Calculated properties

| Formula | Case | Functional | Remark | net per-cycle Rh growth at 100 °C [atoms/nm²] |
|---|---|---|---|---|
| Rh grown on Rh(111) by thermal MeCpRh(CHD)/O3/H2 ALD | doses: 10 Pa for 2 s then 100 Pa for 10 s then 100 Pa for 10 s, with 5 s purges, chd: 1,3-cyclohexadiene | a mean-field microkinetic model on optB88-vdW//rev-vdW-DF2 (worse than guessing on published processes) | this model missed its lab check; the model has no sink for the precursor's carbon, so any that stays limits growth; self-limited growth; not yet steady | 0.36 |